Calculated properties

tetragonal GdCuSi (P4/nmm, No. 129) | BEEF-vdW | net magnetic moment 2.40 μB per atom [expt.: GdCuSi (AlB2 type, P6/mmm): saturation moment per atom 2.3 μB]
CrB-type scandium monosilicide, biaxially strained by +3% in the (100) plane | r²SCAN | density of states within about 0.2 eV of the Fermi level 0.544 states/eV per atom | mean Fermi velocity 4.255 10⁵ m/s | energy relative to the unstrained cell 21.22 meV/atom | mean in-plane stress, positive in tension 5.890 GPa
trigonal Hg3Mg5S7Se (P3m1, No. 156), biaxially strained by -2% in the (0001) plane | PBEsol | mean electron effective mass 0.15 electron masses
monoclinic Hf2NbS5Te (Cm, No. 8) | rev-vdW-DF2 | volume 22.5 Å³ per atom
rhombohedral LiIr2AgO6 (R3, No. 146) | LAK | calculated band gap 0.00 eV
trigonal NbTa3Co7Cu (P3m1, No. 156) | r²SCAN | density of states within about 0.4 eV of the Fermi level 1.071 states/eV per atom | spin polarisation near the Fermi level -1.43 % | largest spin moment on one atom 1.482 μB
Cd4Zn4Se7Te (Pmm2), +3% shear strain between [001] and [100] | Stillinger-Weber (force field) | energy relative to the unstrained cell 2.350 meV/atom | shear stress 0.976 GPa
C16H30Si2 (P-1), at 0.5 GPa | HSE06+D3(BJ) (remark: doubtful) | mean electron effective mass 6.63 electron masses